r²SCAN gives Cr6B [Cmcm] a net magnetic moment of 0.00 μB/atom.
r²SCAN predicts that Ba2GaSe3 [C2] has a density of 4.55 g/cm³ and a cohesive energy of 4.19 eV/atom.
r²SCAN predicts that Au2RuO6 [P21/m] has a formation energy of -0.39 eV/atom.
HSE predicts that aluminum arsenate [P3121] has a calculated least direct gap of 6.34 eV.
r2SCAN+U gives Cu3PdO4 [Cmmm] (remark: the magnetic order is undecided) a largest atomic moment of 0.67 μB, a magnetisation of 0.00 T and a lead of parallel spins over the best other order of -23 meV per magnetic atom.
r²SCAN predicts that Al2RuO5 [Pnna] has a calculated band gap of 0.00 eV.
r2SCAN+U predicts that CoRh3O6 [Pnma] has a formation energy of -1.00 eV/atom.
In the lab, ZrSnS3 (Pnma) shows a density of 4.302 g/cm³ (orthorhombic, calculated from X-ray cell). r2SCAN+rVV10 gives ZrSnS3 [Pnma] a density of 4.24 g/cm³, an energy above competing phases of -15 meV/atom and a cohesive energy of 5.04 eV/atom.